monoclinic CoIrSb6 [#12]
functional: r²SCAN
shear modulus: 66 GPa
Young's modulus: 163 GPa

tetragonal TiPdPb [#120]
functional: r²SCAN
theoretical band gap: 0.00 eV

RaTe [Fm-3m], temperature: 300
functional: r²SCAN
lattice thermal conductivity in its best direction at 300 K by the Boltzmann equation in r2SCAN: 5.09 W/(m K)
mean lattice thermal conductivity with one isotope of each element at 300 K by the Boltzmann equation in r2SCAN: 5.11 W/(m K)
share of the heat-carrying phonons' scattering that is by four-phonon collisions at 300 K by the Boltzmann equation in r2SCAN: 17.6 %
free path beyond which half of the heat is carried at 300 K by the Boltzmann equation in r2SCAN: 35.0 nm
lattice thermal conductivity along a at 300 K by the Boltzmann equation in r2SCAN: 5.09 W/(m K)
lattice thermal conductivity along b at 300 K by the Boltzmann equation in r2SCAN: 5.09 W/(m K)

monoclinic Mg4FeO5 [#11]
functional: r²SCAN+U
shear modulus: 59 GPa
Young's modulus: 154 GPa